LuPtSn [P-62m] was studied in r2SCAN, where its lattice parameter a equals 7.407 Å, its cell parameter along the c axis equals 3.952 Å, its theoretical density equals 12.97 g/cm^3, its average nearest-neighbor distance equals 2.843 Å, its minimum distance from Lu to its nearest neighbors equals 2.990 Å and its largest Lu–ligand distance in the first coordination shell equals 3.287 Å. As measured, it has a = 7.382, c = 3.902 Å (Fe2P type). Within PBE, NbMnFe4 [P-6m2, hexagonal] (biaxial ε∥ = +2%, (0001) plane) is found to have a lattice parameter a of 4.850 Å, a cell parameter along the c axis of 7.706 Å, a theoretical density of 7.852 g/cm^3, an average nearest-neighbor distance of 2.509 Å, a minimum distance from Mn to its nearest neighbors of 2.780 Å and a largest Mn–ligand distance in the first coordination shell of 2.949 Å.